TlCdVO4 (thallium cadmium vanadium oxide) (Cc, no. 9)
functional: DFT-r2SCAN
calculated minimum direct energy gap: 3.29 eV

KFeO2 (Pna21), gap: own, wavelength: 589, thickness: 500
functional: r2SCAN+U with independent particles and r2SCAN+U's gap, at long wavelengths
long-wavelength refractive index (IPA): 1.91
zero-frequency birefringence at the independent-particle level: 0.018

K2CaSnO4 (potassium calcium tin oxide) (P2/m, no. 10), gap: HSE06, wavelength: 589, thickness: 500
functional: DFT-r2SCAN
calculated E_P at the smallest direct gap: 0.70 eV

AsBr3Cl4 (Cmm2, no. 35)
functional: r2SCAN+D4
E_f: -0.40 eV atom⁻¹